PBEsol predicts that hafnium diffusion along the coincidence-site-lattice interface between iridium (111) and titanium-terminated TiN(111) (matched at 16:13 surface cells, rotated by 13.9°, TiN strained by 0.8% and 0.8%) (remark: the same calculation in r2SCAN missed its lab check; an idealized interface; metastable, as the host can rebuild around the defect) has an energy of the Hf_Ir–V_Ir pair relative to the most stable Hf state there of 1.21 eV.